| formula | system | theory | remark | result |
|---|---|---|---|---|
| InGaZnO₄ in the amorphous state | Zn atom (bonded to 4 O; 3.94 Å from the defect) at interstitial H (charge -1; as H on metal; nearest metals In at 1.8 Å, Zn at 2.0 Å, In at 2.2 Å, In at 2.7 Å and Zn at 2.8 Å) | LAK on r2SCAN geometries | such values missed their lab check; a learned potential made the glass; usually not the lowest form at this charge | quadrupole coupling C_Q of ⁶⁷Zn -29.4 MHz |
| a-HfO₂ with a surface OH coverage of 6.7 per nm² | reaction O-H* + BuCHCH2 → O-(BuCHCH2·H)* (BuCHCH2 = 1-hexene), A = 1.19 nm² per cell | rev-vdW-DF2//r2SCAN+rVV10 | r2SCAN+rVV10 missed its lab check on barriers; one patch of a glass that a learned potential made | activation barrier (from the adsorbed state) 1.57 eV; transition-state energy (relative to the separated reactants) 0.84 eV |
| α-cristobalite SiO2(101) with 4.9 F per nm² | etch step (*O)3SiF + HF(g) + NH3(g) → (*O)2SiF2 + *OH + NH3(g) (HF breaking the Si-O back bond, with NH3 as the proton's relay), 1.63 nm² cell | r2SCAN+rVV10 | - | length of the new Si-F bond in the product 1.58 Å; length of the new O-H bond in the product 0.97 Å |
| diamond cubic Si | chlorine-sulfur pair (Clᵢ–S(Si)), charge +1, atom: Cl with 1 Si at 2.05 Å and 1 S at 2.63 Å, part of the defect | r2SCAN ΔSCF | such values missed their lab check, which had only other elements; one k-point can split like atoms by about 0.3 eV | core-level Cl 2p binding-energy shift (relative to interstitial Cl at charge +1) -1.20 eV; initial-state part of the Cl 2p shift (relative to interstitial Cl at charge +1) -1.35 eV; final-state (screening) part of the Cl 2p shift (relative to interstitial Cl at charge +1) 0.15 eV |
| star-C4 adsorbed on Mo(321) | star-C4: three bare carbon atoms around a fourth | rev-vdW-DF2 | this method missed its lab check | formation energy (against CH4(g) and H2(g)) 5.39 eV |
| Ru(0001) with adsorbed CH₃N(CH)NH₂ | - | rev-vdW-DF2 | - | net Bader charge on the adsorbate -0.31 e; work function change on adsorption (one adsorbate per 1.02 nm²) -1.30 eV; highest harmonic wavenumber of the adsorbate 3358 cm-1 |
| Σ5 (430)/(100)[001] asymmetric tilt grain boundary in CsCl-type RuAl | - | DFT (r2SCAN) | not checked against measurements | grain boundary energy 1.413 J/m²; excess volume per area 0.27 Å |
| P21/c-phase Hf₀.₅Zr₀.₅O₂ with 6.25% of cation sites Al, 6.25% of cation sites Y and 3.12% of O sites vacant to compensate charge | σ = 0, single SQS configuration, Hf₁₄Zr₁₄Al₂Y₂O₆₂ | DFT (LDA) | - | mean static permittivity (at fixed strain) 18.0; lowest principal static permittivity (at fixed strain) 15.5; middle principal static permittivity (at fixed strain) 18.7; highest principal static permittivity (at fixed strain) 19.7 |
| pristine Cu(111) | ordered monolayer of the alkyne C6H10 (R-C≡CH → RCC* + ½ H2, R = butyl), Γ = 4.55 molecules nm⁻², 1/cell | rev-vdW-DF2 | - | number of gauche bonds in the tails 0 per cell; mean number of bonds to the surface 3 per molecule; mean bond length from the molecule's C to the surface's Cu 2.04 Å |